## amorphous InGaZnO4 generated with a cooling rate of 3 K/ps, O atom (bonded to 2 In, 1 Ga and 1 Zn; 3.86 Å from the defect) (the higher in coupling of 2 such) at interstitial H (charge +1; as a hydroxyl; nearest metals Ga at 2.3 Å, Ga at 2.4 Å, In at 2.6 Å, Ga at 3.0 Å and Ga at 3.0 Å)
HSE06 on r2SCAN geometries results
remark: such values missed their lab check; a learned potential made the glass; the sign means little, as η is near 1
¹⁷O QCC (C_Q): 2.65 MHz